Simulation summary

compound, symmetry, system, functional, work function [eV]
rhombohedral IrRh3Sr2, R-3m, "(01-12) slab, top layer a half layer of RhIr, then Sr", r2SCAN meta-GGA, 3.28